| compound | symmetry | functional | formation energy [eV per atom] |
|---|---|---|---|
| cubic Ti$_{3}$Te | Pm$\bar{3}$n | GGA-PBEsol | -0.42 |
| trigonal SrMn$_{2}$O$_{8}$ | P$\bar{3}$m1 | r²SCAN+D3(BJ) | -1.66 |
| tetragonal NiPt$_{5}$Cu$_{4}$ | P4/mmm | GGA-PBEsol | -0.11 |
| KAgHgS2 | C2/m | HSE | -0.56 |